Calculated properties

| crystal | system | functional | length of the newly formed Fe-O bond in the product [Å] |
|---|---|---|---|
| α-cristobalite SiO2(101) with 4.9 single Si-OH groups per nm² | reaction O-Fe(C5H5)* + HCOOH → O-Fe(O2CH)* + CpH (co-reactant's ligand exchange; following O-H* + FeCp2 → O-Fe(C5H5)* + CpH; the grafted Fe is bonded to one O and one OH of the surface), A = 1.63 nm² per surface cell | r2SCAN+rVV10 | 2.19 |